Q: What does PBE0-D3(BJ)//ωB97X-D3(BJ) give for gaseous AsH (name: arsenic monohydride)?
A: The AIE is 9.63 eV.

Q: What does r2SCAN give for wurtzite Al0.75Sc0.25N with Ca on 6.25% of the cation sites and compensating vacancies on 2.08% of the N sites (stress-free, one quasi-random Al33Sc12Ca3N47 cell, single domain) (remark: not checked against measurements)?
A: The piezoelectric constant e33 is 2.76 C/m2, the piezoelectric constant e31 is -0.50 C/m2, the piezoelectric constant e15 is -0.31 C/m2 and the e31,f is -2.02 C/m2.

Q: What does r²SCAN+rVV10 give for atomic Cl adsorbed on 4H-SiC(0001), with one H on each top Si atom (coverage 1.02 per nm²) (remark: at best metastable, as a reacted form is lower in r2SCAN+rVV10; a bond of the surface opens)?
A: The shortest Cl-Si bond length between adsorbate and surface is 2.09 angstrom.

Q: What does r2SCAN give for an O atom (bonded to 2 In and 1 Ga; 3.77 Å from the defect) at an O vacancy (charge +2; the missing O was bonded to 2 In and 1 Ga; nearest metals In at 2.1 Å, In at 2.4 Å, Ga at 2.6 Å, Ga at 3.6 Å and In at 3.7 Å) in a-In-Ga-O (cation ratio In:Ga = 1:1) (remark: such values missed their lab check; a learned potential made the glass; includes a lasting rearrangement of the glass)?
A: The ¹⁷O QCC (C_Q) is 5.65 MHz and the EFG asymmetry parameter η is 0.55.